Calculated properties

F(N)-Mg(Ga) in gallium nitride was studied in r²SCAN, where its lowest energy found at a separation of 3.23 Å relative to the nearest-neighbor pair (charge state +1) equals 0.54 eV, its lowest energy found at a separation of 3.73 Å relative to the nearest-neighbor pair (charge state +1) equals 0.69 eV, its lowest energy found at a separation of 3.74 Å relative to the nearest-neighbor pair (charge state +1) equals 0.70 eV and its lowest energy found at a separation of 4.54 Å relative to the nearest-neighbor pair (charge state +1) equals 0.74 eV.